r2SCAN+rVV10 gives a wurtzite Zn₀.₆₇Mg₀.₃₃O(0001) film sandwiched between V-terminated VN(111) electrodes under short-circuit conditions (8 cation planes thick, ordered alloy with zigzag chains of the rarer cation, rock-salt VN strained to fit the film, single domain, at the interface that the polarization points away from) (remark: not checked against measurements; an electrode reconstructed; an interface reacted) an areal density of contacts from the film's O to the electrode's V of 33.0 per nm², a shortest length of contacts from the film's O to the electrode's V of 2.08 Å, a mean length of contacts from the film's O to the electrode's V of 2.09 Å, an areal density of contacts from the film's Zn to the electrode's V of 14.7 per nm², a shortest length of contacts from the film's Zn to the electrode's V of 2.61 Å and a mean length of contacts from the film's Zn to the electrode's V of 2.72 Å.